Computed values

With LAK with a full core hole on r2SCAN geometries, we obtain for an O atom (neighbours Zn at 1.94 Å (which has 4 O), Zn at 2.04 Å (4 O), In at 2.16 Å (5 O), In at 2.17 Å (6 O); 3.98 Å from the defect) at an O vacancy (charge 0; the missing O was bonded to 1 In, 1 Ga and 1 Zn; nearest metals Zn at 1.6 Å, Ga at 1.9 Å, In at 1.9 Å, Ga at 2.6 Å and Ga at 3.0 Å) in amorphous InGaZnO$_4$ (spectrum broadened by 1 eV, photon energies calibrated using the experimental ZnO peak) (remark: such values missed their lab check; a learned potential made the glass) an O K-edge absorption threshold (taken at a cross-section of 0.25 Mb) of 531.56 eV, an absorption-weighted mean photon energy ⟨E⟩ at the O K edge from 528 to 548 eV of 538.70 eV, an oxygen K-edge absorption peak energy (1st of 3 peaks) of 533.6 eV, a hν at the 2nd of 3 O K-edge absorption maxima of 537.5 eV and an O K-edge photoabsorption peak location (no. 3 of 3) of 542.2 eV.